formula, functional, remark, Allen-Feldman thermal conductivity at 300 K [W/(m K)], thermal diffusivity at 300 K [mm²/s]
"amorphous SiN:H (54 at.% Si, 25 at.% N and 21 at.% H, ρ = 2.555 g/cm³)", r2SCAN+rVV10, a learned potential made the glass; this method failed its lab check; its conductivities tend to be low, 0.799, 0.403
amorphous GaGeTeSe (atomic ratio Ga:Ge:Te:Se = 27:5:47:21), r2SCAN+rVV10, a learned potential made the glass; this method failed its lab check; its conductivities tend to be low, 0.140, 0.112
amorphous Ti18.8Ga17.4O63.8, r2SCAN+rVV10, a learned potential made the glass; this method failed its lab check; its conductivities tend to be low, 1.03, 0.396
amorphous Zr15.7Hf9Ta7.4O67.9, r2SCAN+rVV10, a learned potential made the glass; this method failed its lab check; its conductivities tend to be low, 0.869, 0.345
amorphous As33S39Se28, r2SCAN+rVV10, a learned potential made the glass; this method failed its lab check; its conductivities tend to be low, 0.141, 0.103
amorphous Si18.2La14.5B3.6O63.6, r2SCAN+rVV10, a learned potential made the glass; this method failed its lab check; its conductivities tend to be low, 0.611, 0.305
amorphous Hf27.1Ba7.6Al5.2O41.5N18.7, r2SCAN+rVV10, a learned potential made the glass; this method failed its lab check; its conductivities tend to be low, 0.622, 0.287
amorphous Hf28.4Sc4.5Mg1.7O65.3, r2SCAN+rVV10, a learned potential made the glass; this method failed its lab check; its conductivities tend to be low, 0.860, 0.333